ordered CdTe0.25Se0.75 (space group #215) by r2SCAN+rVV10 → density 5.66 g/cm³, energy above competing phases 11 meV/atom, cohesive energy 2.65 eV/atom
Cu2ZnSiTeS3 (space group #1) by r2SCAN → density 4.65 g/cm³, energy above competing phases 48 meV/atom, cohesive energy 3.65 eV/atom
L10-ordered MnGa by vdW-DF-cx → density 8.01 g/cm³, energy above competing phases 13 meV/atom, states at Fermi level 0.45 per eV per atom
RbLiTiF6 (space group #149) by r2SCAN → density 2.96 g/cm³, energy above competing phases 14 meV/atom, cohesive energy 4.87 eV/atom
Ti2WTc (space group #225) by r2SCAN → density 10.26 g/cm³, energy above competing phases 174 meV/atom, cohesive energy 6.05 eV/atom, states at Fermi level 1.42 per eV per atom
Ag5ScF8 (space group #5) by r2SCAN → density 5.98 g/cm³, energy above competing phases 29 meV/atom, cohesive energy 3.82 eV/atom
Sr3Zn2P4 (space group #12) by r2SCAN → density 4.17 g/cm³, energy above competing phases 2 meV/atom, cohesive energy 3.45 eV/atom, states at Fermi level 0.05 per eV per atom
Ca2Mo3O8 (space group P-1) by r2SCAN+U → density 4.72 g/cm³, energy above competing phases 46 meV/atom
L10 MnPt by r2SCAN → density 13.79 g/cm³, energy above competing phases -148 meV/atom, states at Fermi level 0.08 per eV per atom
MgO (space group #225) by r2SCAN+U+rVV10 → density 3.62 g/cm³, energy above competing phases -1578 meV/atom; vs experiment: density = 3.6 g/cm³ (periclase, specific gravity)
Fe3Zn5 (space group #123) by r2SCAN → density 7.77 g/cm³, energy above competing phases 70 meV/atom, cohesive energy 2.63 eV/atom, states at Fermi level 0.51 per eV per atom
Sb2SeBr (space group #166) by r2SCAN+rVV10 → density 5.35 g/cm³, energy above competing phases 53 meV/atom, cohesive energy 2.76 eV/atom
Sb4Se3 (space group #166) by r2SCAN+rVV10 → density 6.04 g/cm³, energy above competing phases 21 meV/atom, cohesive energy 2.94 eV/atom, states at Fermi level 0.02 per eV per atom
La6FeSn2 (space group P-62m) by r2SCAN → density 6.54 g/cm³, energy above competing phases 27 meV/atom, cohesive energy 4.33 eV/atom, states at Fermi level 0.63 per eV per atom
SrAu9Zn3 (space group #12) by r2SCAN → density 14.46 g/cm³, energy above competing phases -4 meV/atom, cohesive energy 3.16 eV/atom, states at Fermi level 0.29 per eV per atom
Cu2ZrAl (space group P4/mmm) by r2SCAN → density 6.80 g/cm³, energy above competing phases 174 meV/atom, cohesive energy 4.49 eV/atom, states at Fermi level 0.54 per eV per atom
Au2ZrAl (space group Fm-3m) by r2SCAN → density 11.79 g/cm³, energy above competing phases 38 meV/atom, cohesive energy 4.59 eV/atom, states at Fermi level 0.30 per eV per atom
Cs2Ce2Se5 (space group #64) by r2SCAN+rVV10 → density 5.56 g/cm³, energy above competing phases 45 meV/atom, cohesive energy 4.42 eV/atom
CoAsS (space group P213) by r2SCAN → density 6.41 g/cm³, energy above competing phases 12 meV/atom, cohesive energy 3.97 eV/atom; vs experiment: density = 6330 kg/m³, or 6.33 g/cm³ (cobaltite)
Ag2BeGeO4 (space group I-4) by r2SCAN → density 6.37 g/cm³, energy above competing phases 19 meV/atom, cohesive energy 4.57 eV/atom
K2CdO2 (space group #60) by r2SCAN → density 3.88 g/cm³, energy above competing phases -22 meV/atom, cohesive energy 2.99 eV/atom
Cu7Ge3 (space group C2/m) by r2SCAN → density 8.62 g/cm³, energy above competing phases 87 meV/atom, cohesive energy 3.80 eV/atom, states at Fermi level 0.29 per eV per atom
ScTi4N5 (space group Immm) by r2SCAN → density 5.19 g/cm³, energy above competing phases 13 meV/atom, cohesive energy 6.65 eV/atom, states at Fermi level 0.37 per eV per atom
SbTe5 (space group #10) by rev-vdW-DF2 → density 6.47 g/cm³, energy above competing phases 69 meV/atom, states at Fermi level 0.37 per eV per atom
Ba2PdZn (space group #38) by r2SCAN+rVV10 → density 5.65 g/cm³, cohesive energy 3.04 eV/atom, states at Fermi level 0.66 per eV per atom
MgCdZn2Te4 (space group I-4) by r2SCAN+rVV10 → density 5.22 g/cm³, energy above competing phases 10 meV/atom, cohesive energy 2.71 eV/atom
ordered Mg0.5Zn0.5Se (space group #115) by r2SCAN+rVV10 → density 4.25 g/cm³, energy above competing phases 27 meV/atom, cohesive energy 3.34 eV/atom
Cu2Mg(PO4)2 (space group #2) by r2SCAN+U → density 4.05 g/cm³, energy above competing phases 23 meV/atom
ordered Mg0.8Zn0.2Se (space group #4) by r2SCAN → density 3.62 g/cm³, energy above competing phases 8 meV/atom, cohesive energy 3.44 eV/atom
aragonite CaCO3 by r2SCAN → density 2.97 g/cm³, energy above competing phases -221 meV/atom, cohesive energy 6.06 eV/atom; vs experiment: density = 3 g/cm³ (aragonite, listed as specific gravity); CaCO3 (R-3c): cohesive energy = 2849.3 kJ/mol (298 K, enthalpy of atomisation at 298.15 K)
CaCuGa4 (space group #63) by revTPSS → density 6.07 g/cm³, states at Fermi level 0.26 per eV per atom
GdVO4 (space group I41/amd) by r2SCAN+U → density 5.48 g/cm³, energy above competing phases -204 meV/atom; vs experiment: density = 5.48 g/cm³ (zircon, single crystal)